{"compound": "HfSn4Se10", "space_group": "P-3m1", "system": "-4.5% uniaxial strain along [1-100], other dimensions held", "method": "rev-vdW-DF2", "strain energy [meV per atom]": 18.60, "uniaxial stress (+ tensile, − compressive) [GPa]": -5.195}
{"compound": "Sc3CoAg2", "space_group": "P4/mmm, no. 123", "system": "+2.25% biaxial strain parallel to (001)", "method": "LDA", "electronic density of states near the Fermi level (within about 0.2 eV) [states/eV per atom]": 0.909, "maximum atom-resolved spin moment [μ_B]": 0.000}
{"compound": "Sr2Ta2O7", "space_group": "Cmcm, no. 63", "measured": "band gap 4.6 eV (powder)", "method": "HSE06", "calculated min. direct gap [eV]": 4.386}
{"compound": "BeCdO2", "space_group": "I-42d, no. 122", "method": "TM", "mean atomic volume [Å³/atom]": 10.4}
{"compound": "Co4NiCu5", "space_group": "P3m1", "method": "r²SCAN", "electronic density of states near the Fermi level (within about 0.2 eV) [states/eV per atom]": 0.581, "DOS spin polarization near EF [%]": -50.26, "maximum atom-resolved spin moment [μ_B]": 1.975}
{"compound": "BaTaNO2", "space_group": "P4/mmm, no. 123", "method": "SCAN", "calculated min. direct gap [eV]": 0.627}
{"compound": "GaNBr", "space_group": "C2/m, no. 12", "method": "rVV10", "conduction-band effective mass [mₑ]": 0.59}
{"compound": "VMoGe3As", "space_group": "Cm, no. 8", "method": "HSE06", "electronic density of states near the Fermi level (within about 0.4 eV) [states/eV per atom]": 0.205}